[PBE] trigonal SnSi2CGe2 in P3m1: cell volume per atom = 20.2 Å³/atom
[MACE-MPA-0 (machine-learned potential)] orthorhombic Tl2InI3 in Cmmm, pressure: 1.5 GPa: cell volume per atom = 36.5 Å³/atom
[PW91] tetragonal SrSc2PbO6 in P4/mmm, pressure: 6 GPa: cell volume per atom = 13.6 Å³/atom
[SevenNet-0 (machine-learned potential)] Hf3SiO8 in Immm, -0.8% uniaxial strain along [010]: cell volume per atom = 11.4 Å³/atom